According to PBEsol ΔSCF on r2SCAN+rVV10 geometries, a surface O atom (bonded to Si, and to W of the adsorbate; level with the adsorbate-free surface's top heavy atom) beside the adsorbed product of the step O-WF5* + N2H4 → O-WF4(NHNH2)* + HF (earlier: WF6 binds at O-H and loses F as HF) on OH-terminated α-cristobalite SiO2(101) bearing 4.9 single Si–OH groups per square nanometer (areal coverage of 0.61 per square nanometer) (remark: its lab check passed, but had no case like this; the product may have lower forms) has an O 1s core ionization energy (relative to the vacuum level of the surface with no adsorbate, calibrated using one experimental peak) of 537.81 eV and a ΔE_B(O 1s) relative to the substrate line of -0.13 eV.

At the r2SCAN ΔSCF on r2SCAN+rVV10 geometries level, a surface O atom (bonded to 2 Hf, and to Zr of the adsorbate; 1.4 Å below the adsorbate-free surface's top heavy atom) beside the adsorbed product of the step O-H* + Zr(NMe2)4 → O-Zr(NMe2)3* + HNMe2 on OH-terminated amorphous HfO2 (6.7 OH nm⁻²) (areal coverage of 0.84 per square nanometer) (remark: its lab check passed, but had no case like this; one small patch, and a learned potential made the glass; the product may have lower forms) shows an O 1s core ionization energy (relative to the vacuum level of the surface with no adsorbate, calibrated using one experimental peak) of 534.40 eV, a ΔE_B(O 1s) relative to the substrate line of 0.05 eV, an O 1s initial-state shift vs. the substrate line of 0.00 eV and a final-state contribution to the O 1s core-level shift relative to the substrate peak of 0.05 eV.